Calculated properties

Task: estimate the rev-vdW-DF2 result for C6H4N2Se (P21/c) (at 6 GPa).
Answer: directional harmonic mean hole mass ⟨1/m$_h$*⟩⁻¹ 3.196 m_0

Q: What does LDA give for GaOBr (No. 59) (remark: doubtful)?
A: The directional harmonic mean hole mass ⟨1/m$_h$*⟩⁻¹ is 1.193 m_0.

Task: estimate the PBEsol result for Sr$_3$CoC$_3$P$_2$N (No. 6).
Answer: directional harmonic mean hole mass ⟨1/m$_h$*⟩⁻¹ 0.678 m_0

Q: What does r2SCAN give for Cd$_2$Hg$_2$Zn$_4$SeS$_7$ (No. 6)?
A: The directional harmonic mean hole mass ⟨1/m$_h$*⟩⁻¹ is 0.354 m_0.

Task: estimate the r2SCAN result for BaCu2O2 (I41/amd) (on the lattice of SrCu2O2).
Answer: directional harmonic mean hole mass ⟨1/m$_h$*⟩⁻¹ 0.719 m_0

Q: What does r2SCAN give for Mg$_4$Nb$_2$O$_9$ (No. 176) (remark: doubtful)?
A: The directional harmonic mean hole mass ⟨1/m$_h$*⟩⁻¹ is 1.949 m_0.

Task: estimate the r2SCAN result for ZnSiO$_3$ (No. 155) (remark: doubtful).
Answer: directional harmonic mean hole mass ⟨1/m$_h$*⟩⁻¹ 1.300 m_0

Task: estimate the r2SCAN+D3(BJ) result for C$_6$H$_8$N$_2$ (No. 14).
Answer: directional harmonic mean hole mass ⟨1/m$_h$*⟩⁻¹ 1.719 m_0

Task: estimate the HSEsol result for InSeBr (P3m1) (remark: doubtful).
Answer: directional harmonic mean hole mass ⟨1/m$_h$*⟩⁻¹ 0.472 m_0

Q: What does PBEsol give for CaMnTeSO$_8$ (No. 156) (at the lattice parameters of CaMgTeSO$_8$) (remark: doubtful)?
A: The directional harmonic mean hole mass ⟨1/m$_h$*⟩⁻¹ is 3.799 m_0.

Task: estimate the r2SCAN+D3(BJ) result for InSbSSe$_2$ (No. 156) (-0.5% uniaxial strain parallel to [11$\bar{2}$0]).
Answer: directional harmonic mean hole mass ⟨1/m$_h$*⟩⁻¹ 0.522 m_0, median ħω of optical transitions 3.448 eV, energy relative to the unstrained structure 0.114 meV per atom and axial stress under uniaxial loading (tensile positive) -0.269 GPa

Q: What does rMS-RPBEl give for Rb$_2$Ag$_2$HfSe$_4$ (No. 21)?
A: The directional harmonic mean hole mass ⟨1/m$_h$*⟩⁻¹ is 0.738 m_0.

Q: What does PBEsol give for Ag$_3$TlZrS$_4$ (No. 215) (biaxial ε$_∥$ = +1%, (001) plane)?
A: The directional harmonic mean hole mass ⟨1/m$_h$*⟩⁻¹ is 0.755 m_0, the energy relative to the unstrained structure is 1.101 meV per atom and the avg. in-plane stress (+ = tension) is 0.710 GPa.

Q: What does r2SCAN+rVV10 give for MgLa2ZrO6 (R-3) (+1% biaxial strain in the (0001) plane)?
A: The directional harmonic mean hole mass ⟨1/m$_h$*⟩⁻¹ is 1.128 m_0, the energy relative to the unstrained structure is 2.665 meV per atom and the avg. in-plane stress (+ = tension) is 3.512 GPa.

Q: What does rVV10 give for C$_{16}$H$_4$F$_6$N$_2$S$_2$ (No. 2) (remark: doubtful)?
A: The directional harmonic mean hole mass ⟨1/m$_h$*⟩⁻¹ is 5.980 m_0.

Q: What does rVV10 give for SnPbCd$_2$Br$_4$I$_4$ (No. 2) (biaxial ε$_∥$ = +2.25%, (100) plane)?
A: The directional harmonic mean hole mass ⟨1/m$_h$*⟩⁻¹ is 1.410 m_0, the energy relative to the unstrained structure is 3.713 meV per atom and the avg. in-plane stress (+ = tension) is 0.691 GPa.

Q: What does r2SCAN give for Ag$_2$ZnGa$_2$S$_5$ (No. 8) (biaxial ε$_∥$ = -1.5%, (001) plane)?
A: The directional harmonic mean hole mass ⟨1/m$_h$*⟩⁻¹ is 0.801 m_0, the energy relative to the unstrained structure is 2.714 meV per atom and the avg. in-plane stress (+ = tension) is -1.342 GPa.

Q: What does SOGGA give for rhombohedral Al$_4$C$_3$ (No. 166)?
A: The directional harmonic mean hole mass ⟨1/m$_h$*⟩⁻¹ is 0.732 m_0.

Q: What does r2SCAN give for Ba$_5$Bi$_2$OTe (No. 123)?
A: The directional harmonic mean hole mass ⟨1/m$_h$*⟩⁻¹ is 0.232 m_0, the modulus of rigidity (Hill average) is 19.38 GPa, the Young's modulus E in the Hill approximation is 48.60 GPa, the C$_{11}$ is 64.83 GPa and the C$_{12}$ is 19.83 GPa.

Q: What does WC give for BiSbO$_4$ (No. 36)?
A: The directional harmonic mean hole mass ⟨1/m$_h$*⟩⁻¹ is 1.819 m_0.

Q: What does PBEsol+D3 give for C8H32N4O16P4 (I-4) (at 1 GPa) (remark: doubtful)?
A: The directional harmonic mean hole mass ⟨1/m$_h$*⟩⁻¹ is 7.888 m_0.

Q: What does HSE06 give for SrLa$_2$SnO$_6$ (No. 146) (biaxial ε$_∥$ = +2%, (0001) plane) (remark: doubtful)?
A: The directional harmonic mean hole mass ⟨1/m$_h$*⟩⁻¹ is 1.558 m_0.

Task: estimate the PBEsol result for Mg$_3$Zn$_2$CdS$_3$Se$_3$ (No. 8).
Answer: directional harmonic mean hole mass ⟨1/m$_h$*⟩⁻¹ 0.434 m_0

Task: estimate the rVV10 result for C$_2$H$_5$N$_3$O$_3$ (No. 9) (remark: doubtful).
Answer: directional harmonic mean hole mass ⟨1/m$_h$*⟩⁻¹ 3.406 m_0